Computed values

PBEsol ΔSCF on r2SCAN+rVV10 geometries predicts that a Cl atom (bonded to Zr; one of 4 alike) of intact adsorbed ZrCl4 on α-quartz SiO2(0001) with 9.7 geminal silanols per nm² (coverage 0.70 per nm²) (remark: not checked against measurements) has a core-level Cl 2p3/2 binding-energy shift (relative to Cl bonded to Zr in gaseous ZrCl4) of -1.82 eV.